Formula, Symmetry, Case, Theory, Work function [eV]
La2Sb, I4/mmm, "(101) facet, top layer La, then La and Sb", r2SCAN+rVV10, 2.82
YRh5, P6/mmm, "(10-11) surface, ending in half a plane of Rh over YRh2", r²SCAN, 4.32
B2 YIn, -, "(111) facet, top layer half a layer of In, then Y", r²SCAN, 3.68
LaRhAs, I41md, "(112) surface, ending in Rh over La", r²SCAN, 3.42